According to r²SCAN, the (001) surface of MoCo8 (I4/mmm) (7.0 Å film) (remark: doubtful) has a work function of 4.34 eV. At the r²SCAN+D3(BJ) level, a sheet of W2MoS4Te2 (Cm) (2 layers) (remark: doubtful) shows an electron affinity of 3.34 eV. At the r²SCAN level, a neutral Bi self-interstitial (Bi_{i}) in FeBi2F8 (C2/m, monoclinic) (33-atom supercell, elemental reference states) shows a formation energy of 3.15 eV. According to rVV10, a neutral O monovacancy (V_{O}) in NbOCl2Br (C2, monoclinic) (30-atom supercell, elemental reference states) has a formation energy of 4.99 eV. At the DD-RSH-CAM level, a neutral Mg-on-Nb antisite defect (Mg_{Nb}) (6-fold site) in Mg2Nb2O7 (P-1, triclinic) (44 atoms per supercell) shows a calculated widest gap near the Fermi level of 4.791 eV, a calculated gap between filled and empty levels of 4.791 eV, a net spin moment of the cell of 3 μB and a largest spin moment on one atom of 1.451 μB. At the r²SCAN level, CrMoAg6S8 (Amm2) (remark: doubtful: it includes the strain energy of another functional's geometry) shows an energy of mixing from CrAg3S4 and MoAg3S4 in the I-42m structure of -31.99 meV/atom. At the LDA level, the (010) surface of Ti3B4 (Immm) (8.1 Å film) shows a work function of 4.48 eV. At the PBEsol level, a substitutional Gd impurity at the Ba site (Gd_{Ba}) in NiAs-type BaO (on 1 of 18 sublattice sites) (remark: doubtful) shows a substitution energy of -0.66 eV. According to HSE06@PBE, a nanosheet of Ga2SeS (P-3m1, trigonal) (3L) (remark: doubtful) has an electron affinity of 3.44 eV. According to HSE06, a neutral Cu-on-Al antisite defect (Cu_{Al}) (next to 2 Al, 4 Cu, 3 Nb and 3 Ta) in TaNbCu2Al2 (Amm2, orthorhombic) (36-atom supercell, elemental reference states) (remark: doubtful: it includes the strain energy of another functional's geometry) has a formation energy of 1.47 eV. At the r²SCAN level, a (11-20)-oriented surface of Zr2InN (R-3m, rhombohedral) (9.8 Å thin film) shows a mean distance to the nearest neighbour of 2.413 Å, a distance between the film's outermost nuclei of 8.312 Å and a shortest distance between two atoms of 2.108 Å. According to HSE06, a substitutional N impurity at the O site (N_{O}) (site 3 of 4) in BaGa4O7 (C2/c, monoclinic) (on 1 of 14 sublattice sites) (remark: doubtful: it includes the strain energy of another functional's geometry) has a substitution energy of 4.88 eV.